Q: What does r2SCAN give for WIrCuAl3 [P2/m]?
A: The density of states within about 0.2 eV of the Fermi level is 0.500 states/eV per atom, the Drude plasma energy (mean over directions) is 4.091 eV and the resistivity times mean free path, ρλ (mean over directions) is 15.44 10⁻¹⁶ Ω m².

Task: estimate the rVV10 result for TiSe2I2 [C2/m].
Answer: bulk modulus 22 GPa

Task: estimate the r2SCAN result for PdNiGe [P4/nmm] (+1% strain along [001], no Poisson relaxation).
Answer: density of states within about 0.2 eV of the Fermi level 0.167 states/eV per atom, Drude plasma energy (mean over directions) 3.334 eV, Drude plasma energy (in the basal plane) 3.376 eV, Drude plasma energy (along c) 3.249 eV, resistivity times mean free path, ρλ (mean over directions) 28.28 10⁻¹⁶ Ω m² and resistivity times mean free path, ρλ (in the basal plane) 26.76 10⁻¹⁶ Ω m²

Task: estimate the r2SCAN result for W2PtIr [Amm2] (in the W2PtAg lattice).
Answer: mean distance to the nearest neighbour 2.774 Å and mean distance from the Ir site to its 12 nearest neighbours 2.821 Å